Simulation summary

orthorhombic Al2MgS4 in Imma; r2SCAN meta-GGA; mean linear thermal expansion at 300 K in the full quasi-harmonic approximation by r2SCAN: 6.5 10⁻⁶/K; share of the positive part of the expansion at 300 K that modes with a negative Grüneisen parameter cancel, by r2SCAN: 12 %
rhombohedral WAl2N4 in R-3; r2SCAN meta-GGA; density: 5.36 g/cm³; energy above competing phases: 54 meV/atom; cohesive energy: 5.98 eV/atom
rhombohedral ZnGd2As2O(01-18) surface in R-3m; r2SCAN meta-GGA; surface energy: 0.65 J/m²
orthorhombic Al5CuWTa in Pmm2; Meep, on r2SCAN; wire-grid extinction ratio at 365 nm: 48.3 dB; wire-grid transmittance at 365 nm: 60 %
orthorhombic Zn5Ru in Immm; GGA-PBEsol; energy of formation: -0.11 eV per atom
tetragonal PbCs2Si in I-42d, temperature: 300; r2SCAN meta-GGA; lattice thermal conductivity along c at 300 K by the Boltzmann equation in r2SCAN: 0.19 W/(m K)
RhIrAs in F-43m; r2SCAN meta-GGA; volume: 15.5 Å³ per atom
Y4Al2O in I4/mmm; r2SCAN meta-GGA; energy of formation: -1.13 eV per atom
monoclinic Se5S in P2/c, temperature: 300; Boltzmann equation in r2SCAN+rVV10; mean lattice thermal conductivity at 300 K by the Boltzmann equation in r2SCAN: 0.86 W/(m K); lattice thermal conductivity in its worst direction at 300 K by the Boltzmann equation in r2SCAN: 0.37 W/(m K); ratio of the best direction's lattice thermal conductivity to the worst's at 300 K by the Boltzmann equation in r2SCAN: 4.62; mean width of the phonons, as a share of their frequency, at 300 K by the Boltzmann equation in r2SCAN: 5.17 %; share of the lattice thermal conductivity that is tunnelling between modes at 300 K by the Boltzmann equation in r2SCAN: 17.78 %
rhombohedral Mn2CoNiO6 in R3; r2SCAN+U; bulk modulus: 200 GPa
cubic AlBe2Pt in Fm-3m; r2SCAN meta-GGA; net moment: 0.00 μB per atom
tetragonal W2Na2O5N in P4/mmm; r2SCAN meta-GGA; volume: 11.7 Å³ per atom
Li12U3WN12 in Im-3m; r2SCAN meta-GGA; net moment: 0.00 μB per atom
orthorhombic BiSnCs in Cmc21; HSE06 hybrid DFT; calculated least direct gap: 0.95 eV; calculated band gap with spin-orbit coupling: 0.82 eV
V7SbO20 in P1; HSE06 hybrid DFT; calculated band gap: 2.84 eV
cubic Cr in Im-3m, no spin; r2SCAN meta-GGA; energy of formation: 0.26 eV per atom
hexagonal BeAg2Pt2 in P63/mmc; r2SCAN meta-GGA; shear modulus: 46 GPa; Young's modulus: 126 GPa
LaBiMgSiO6 in P21, wavelength: 589; HSE06 hybrid DFT; refractive index at 589 nm on HSE06's bands: 2.14; birefringence at 589 nm on HSE06's bands: 0.033
CoTe in P63/mmc; r2SCAN meta-GGA; shear modulus: 45 GPa; Young's modulus: 114 GPa
tetragonal Au2Pd2H in I4/mmm; r2SCAN meta-GGA; density: 15.02 g/cm³; cohesive energy: 3.53 eV/atom; states at Fermi level: 0.332 per eV per atom
Th2CO2 in P-3m1; r2SCAN meta-GGA; shear modulus: 84 GPa; Young's modulus: 216 GPa
cubic Sc4As3Se in Pm-3m; r2SCAN meta-GGA; bulk modulus: 93 GPa
monoclinic Ag2Ni3Mn3FePdP6O24 in C2, temperature: 300; r2SCAN+U (remark: without scattering by spins); lattice thermal conductivity in its best direction at 300 K by the Boltzmann equation in r2SCAN+U: 1.64 W/(m K); mean lattice thermal conductivity with one isotope of each element at 300 K by the Boltzmann equation in r2SCAN+U: 1.45 W/(m K); lattice thermal conductivity along a at 300 K by the Boltzmann equation in r2SCAN+U: 1.56 W/(m K); lattice thermal conductivity along b at 300 K by the Boltzmann equation in r2SCAN+U: 1.19 W/(m K); lattice thermal conductivity along c at 300 K by the Boltzmann equation in r2SCAN+U: 1.52 W/(m K)
monoclinic Mn2MgPb2Se3Br4 in C2/m; r2SCAN+U+rVV10; net moment: 0.00 μB per atom